Pt7Zr (#225), under uniaxial strain of -1.5% in the [111] direction
functional: EAM (force field)
elastic strain energy: 1.305 meV/atom
applied uniaxial stress (σ > 0 for tension): -1.802 GPa

Ag2MgBaAs2O8 (#147)
functional: GGA-PBEsol
c33: 113.8 GPa
c44: 31.70 GPa
Poisson's ratio (Hill): 0.322
longitudinal wave velocity of the polycrystalline aggregate: 4.850 km s⁻¹
isotropic aggregate VS: 2.485 km s⁻¹
Debye temperature from elastic constants: 348.6 K

LaNaK2F6 (#87)
functional: GGA-PBEsol
me*: 0.56 mₑ

Mg2SiO4 (#164), (0001) biaxial strain, ε = -2.4%
functional: PBEsol+D3(BJ)
directionally averaged hole effective mass (harmonic mean): 3.572 mₑ

AlGa4In3As8 (#6), (010) biaxial strain, ε = +2%
functional: CAM-B3LYP
theoretical lowest direct band-gap energy E_dir: 2.668 eV

VAu (P21/m)
functional: GGA-PBEsol
length of lattice vector a: 2.731 Å
b: 2.742 Å
unit-cell edge length c: 8.080 Å
ρ: 13.62 g/cm^3
average nearest-neighbor distance ⟨dNN⟩: 2.602 Å
β angle of the conventional unit cell: 92.77 degrees

Al3Co3Nb2 (#99), under uniaxial strain of +0.75% in the [110] direction
functional: AM05
average DOS within approximately ±0.2 eV of the Fermi level: 0.719 states/eV per atom

UTlF6 (#148)
functional: HSE
remark: doubtful
c44: 3.46 GPa
Poisson's ratio (Hill): 0.269
longitudinal wave velocity of the polycrystalline aggregate: 1.579 km s⁻¹
isotropic aggregate VS: 0.887 km s⁻¹
Debye temperature from elastic constants: 109.2 K

Pd3Y2Zn (#123), (001) biaxial strain, ε = +1%
functional: HSE
remark: doubtful: the k-mesh, or the interpolation on it, may be too coarse
average DOS within approximately ±0.2 eV of the Fermi level: 0.502 states/eV per atom
elastic strain energy: 1.549 meV/atom
average in-plane stress (tensile positive): 1.384 GPa

V2WMn2 (R-3m), on the lattice of V2WMo2
functional: r2SCAN+rVV10
remark: doubtful
magnetic moment: 0.8 μB/atom

Zn3Cd2Se5 (#119)
functional: PBEsol+D3(BJ)+SOC
remark: doubtful: it includes the strain energy of another functional's geometry
formation enthalpy: -0.5 eV per atom

ZnSnAsP (I212121)
functional: OFR2
theoretical energy band gap: 0.5 eV